compound, system, method, remark, harmonic wavenumber [cm-1]
α-cristobalite SiO2(101) with 4.9 single silanols per nm², "band of the umbrella of CH3 bonded to N (one mode per cell) at the reacting site after the step O-HfCl3* + MeNH2 → O-HfCl2(NHMe)* + HCl (earlier: HfCl4 binds at O-H and loses Cl as HCl), 1.6 nm² cell", r2SCAN+rVV10, such values missed their lab check in r2SCAN+rVV10; the product may have lower forms, 1448